Computed values

r²SCAN+rVV10//rev-vdW-DF2 run on the reaction Cu(hfac)2* → Cu(hfac)* + hfac* on Al-terminated θ-CuAl2(001) precovered with 2.7 C2H5 per nm², 1.83 nm² cell, hfac: hexafluoroacetylacetonate (remark: the same calculation in rev-vdW-DF2 missed its lab check on clean surfaces' barriers; the surface itself rearranges; DFT didn't follow the whole path) finished: ETS − E(gas-phase reactant) = -5.82 eV
RPBE//rev-vdW-DF2 run on MoO2Cl2* dissociation to MoO2Cl* + Cl* on Cl/Mo(110) with an initial coverage of 5.3 Cl atoms/nm², periodic surface cell of 1.12 square nanometres (remark: the layer rearranges into a higher form than its reference, and a lower one may exist) finished: ETS − E(gas-phase reactant) = -1.16 eV, transition-state energy relative to that on the clean surface, both referenced to the gas phase = 1.23 eV
r²SCAN+rVV10//rev-vdW-DF2 run on the reaction Ru(EtCp)(dmpd)* → Ru(CH3C(CH)CHC(CH2)CH3)(EtCp)* + H* on Ru(0001) precovered with 5.0 O per nm², 1.59 nm² cell, dmpd: 2,4-dimethylpentadienyl (remark: the same calculation in rev-vdW-DF2 missed its lab check on clean surfaces' barriers; any barrier to entering the layer is left out) finished: ETS − E(gas-phase reactant) = -1.40 eV
rev-vdW-DF2 run on the reaction TiCpCl3* → TiCpCl2* + Cl* on Si-terminated C54-TiSi2(111) precovered with 18.4 Si per nm², 1.36 nm² cell (remark: this method missed its lab check on clean surfaces' barriers; the surface itself rearranges; the layer rearranges into a lower form than its reference; the layer is metastable; only an estimate, as no saddle converged; a reactant or product has no intact minimum) finished: ETS − E(gas-phase reactant) = -1.19 eV, transition-state energy relative to that on the clean surface, both referenced to the gas phase = -0.99 eV
RPBE//rev-vdW-DF2 run on surface reaction SiCl3CH3(ad) → CH3(ad) + SiCl3(ad) on Si-terminated MoSi2(10-11) (hexagonal phase) finished: ETS − E(gas-phase reactant) = 2.50 eV
rev-vdW-DF2 run on reaction CH3C(CH2)CH3* → CH3C(CH2)CH2* + H* on Al-terminated RuAl(100) precovered with 1.9 tmm per nm², 1.07 nm² cell, tmm: trimethylenemethane (remark: this method missed its lab check on clean surfaces' barriers; any barrier to entering the layer is left out) finished: ETS − E(gas-phase reactant) = 0.28 eV
rev-vdW-DF2 run on loss of one Cl from SiCl3OC(CH3)(CHC(CH3)(O))* to form SiCl2OC(CH3)(CHC(CH3)(O))* and Cl* on Si-terminated NiSi2(111) (remark: this method missed its lab check) finished: ETS − E(gas-phase reactant) = -0.72 eV
RPBE//rev-vdW-DF2 run on SiFI3* dissociation to SiI3* + F* on Si-terminated RhSi(011), a MnP-type structure indexed with b < a < c (remark: the path may rise further; only an estimate, as no saddle converged; a reactant or product has no intact minimum; further bonds break past the saddle) finished: ETS − E(gas-phase reactant) = 0.79 eV
rev-vdW-DF2 run on C2H2(ads) → 2 CH(ads) on Rh(111) with 4.0 preadsorbed I atoms per nm², periodic surface cell of 1.01 square nanometres (remark: this method missed its lab check on clean surfaces' barriers; any barrier to entering the layer is left out; only an estimate, as no saddle converged) finished: ETS − E(gas-phase reactant) = -1.74 eV
RPBE//rev-vdW-DF2 run on *Si2H6 → *SiH3SiH2 + *H on Mo3Si(110) (Si-terminated) (remark: the barrier may be too low, as DFT didn't follow the whole path) finished: ETS − E(gas-phase reactant) = -0.61 eV
rev-vdW-DF2 run on reaction Ir(EtCp)(cod)* → Ir(cyclo[CCH2CH2CHCHCH2CH2CH])(EtCp)* + H* on Ir(111) precovered with 5.6 NH per nm², 1.61 nm² cell, cod: 1,5-cyclooctadiene (remark: this method missed its lab check on clean surfaces' barriers; the layer has a lower arrangement that the search missed; the layer rearranges into a higher form than its reference, and a lower one may exist; the search may have missed a lower arrangement of the layer; any barrier to entering the layer is left out) finished: ETS − E(gas-phase reactant) = 0.21 eV
RPBE//rev-vdW-DF2 run on elementary step Si3H8* + * → SiH3SiH2* + SiH3* on Si-terminated Mo5Si3(110) (remark: it probably has a faster way to split; only an estimate, as no saddle converged; a reactant or product has no intact minimum) finished: ETS − E(gas-phase reactant) = 0.53 eV